Crystal; Space group; System; Theory; Lowest zone-centre optic mode frequency (negative when imaginary) [cm^-1]
ErNiAs; F-43m; -; PET-OMat-S (machine-learned potential); 172.7
Cl₅HSi₂; P2₁/c; -; PET-OMAD-S+D3(BJ) (machine-learned potential); 20.40
Mn₂O₃; R-3; -3% (0001) biaxial strain, out-of-plane dimension fixed; PBEsol; 31.06
C₁₆H₁₂N₂O₈PtS₄; P-1; -; rVV10; 54.02